Computed values

ordered Cd0.75Zn0.25Te (R3m, #160) by r2SCAN meta-GGA (remark: doubtful) -> mean electronic relative permittivity 7.664, long-wavelength refractive index (mean over directions) 2.768
TiAg2Zn (I4/mmm, #139) by GGA-PBEsol -> bulk modulus 129 GPa